Within r2SCAN, WRh3 on F-terminated diamond(001) is found to have an interface energy of -1.42 J/m2.

VSn2 on 6H-SiC(0001) was studied in r2SCAN, where its interface energy equals 1.44 J/m2.

NiAs<sub>2</sub> on top of 6H-SiC(0001) was studied in r2SCAN, where its interface energy equals 1.94 J/m2.

Within r2SCAN, PdSi on top of 3C-SiC(001) is found to have an interface energy of 1.42 J/m2.

Mo<sub>3</sub>Os on top of 3C-SiC(001) was studied in r2SCAN, where its interface energy equals 2.24 J/m2.

Er3Si5 on Si(001), with segregated Zn was studied in r2SCAN, where its interface energy equals 0.81 J/m2.

Within r2SCAN, Ni<sub>3</sub>Sn<sub>4</sub> on top of 3C-SiC(001) is found to have an interface energy of 1.76 J/m2.

Nb<sub>3</sub>Ge on top of c-BN(110) was studied in r2SCAN, where its interface energy equals 3.44 J/m2.

CoSi2 on Si(001), with segregated Ca was studied in r2SCAN, where its interface energy equals 0.90 J/m2.

Within r2SCAN, Rh2Si on Si(001), with segregated O is found to have an interface energy of -0.25 J/m2.

ScSi on top of BAs(001) was studied in r2SCAN, where its interface energy equals 0.46 J/m2.

Within r2SCAN, RhIn on top of CdS(10-10) is found to have an interface energy of 0.74 J/m2.

TiSi<sub>2</sub> on top of Si(111), with W segregated at the interface was studied in r2SCAN, where its interface energy equals 1.15 J/m2.

CaAg on top of 3C-SiC(110) was studied in r2SCAN, where its interface energy equals 1.61 J/m2.

Within r2SCAN, YGe on top of GaN(10-10) is found to have an interface energy of 0.78 J/m2.

Within r2SCAN, La on top of 6H-SiC(0001) is found to have an interface energy of 0.45 J/m2.

Within r2SCAN, Ta on β-Ga2O3(-201) is found to have an interface energy of -1.48 J/m2.

Within r2SCAN, Zr3Si2 on AlGaAs2(110) is found to have an interface energy of 0.75 J/m2.

LaCu<sub>2</sub> on top of c-BN(110) was studied in r2SCAN, where its interface energy equals 2.86 J/m2.

PdSi on Si(110), with segregated Al was studied in r2SCAN, where its interface energy equals 0.79 J/m2.

Within r2SCAN, Ni<sub>5</sub>Ga<sub>3</sub> on top of ZnTe(001) is found to have an interface energy of 1.16 J/m2.

Within r2SCAN, PtSi on top of InGaAs<sub>2</sub>(110) is found to have an interface energy of 0.76 J/m2.

TaSi<sub>2</sub> on top of diamond(111) was studied in r2SCAN, where its interface energy equals 3.02 J/m2.

Within r2SCAN, Nb<sub>4</sub>N<sub>5</sub> on top of AlGaN<sub>2</sub>(000-1) is found to have an interface energy of 0.99 J/m2.

Within r2SCAN, ReSi on AlGaAs2(001) is found to have an interface energy of 1.67 J/m2.

AgZn on top of ZnO(000-1) was studied in r2SCAN, where its interface energy equals 1.18 J/m2.

Within r2SCAN, LaPb3 on AlGaSb2(110) is found to have an interface energy of 0.26 J/m2.

Within r2SCAN, Sb on top of AlGaAs<sub>2</sub>(110) is found to have an interface energy of 0.67 J/m2.

Within r2SCAN, Au<sub>5</sub>Sn on top of diamond(110) is found to have an interface energy of 4.22 J/m2.

ZrIr2 on AlN(10-10) was studied in r2SCAN, where its interface energy equals 2.05 J/m2.

Within r2SCAN, Pt on 4H-SiC(000-1) is found to have an interface energy of -1.74 J/m2.

Within r2SCAN, ZrZn on top of GaN(0001) is found to have an interface energy of 0.02 J/m2.